Calculated properties

* alamosite (PbSiO3), neutral native O interstitial, 60-atom supercell, elemental reference states: SevenNet-0 (machine-learned potential) formation energy 1.66 eV
* Pb5SnS3Se3 (#6), neutral Sn-on-Pb antisite defect (site 2 of 5), 24-atom supercell, elemental reference states: r²SCAN formation energy 0.52 eV